Computed values

CoZn6Pd (P4/mmm), P = 10 GPa | DFT-r2SCAN | lattice constant a: 3.680 Å | lattice constant c: 7.319 Å | density: 9.341 g/cm³ | mean distance to the nearest neighbour: 2.551 Å | shortest distance from Zn to its first shell of neighbours: 2.534 Å | longest distance from Zn to its first shell of neighbours: 2.657 Å
CrGa (Pm-3m) | DFT-PBEsol | lattice constant a: 3.017 Å | density: 7.364 g/cm³ | mean distance to the nearest neighbour: 2.612 Å | shortest distance from Cr to its first shell of neighbours: 2.612 Å | longest distance from Cr to its first shell of neighbours: 2.612 Å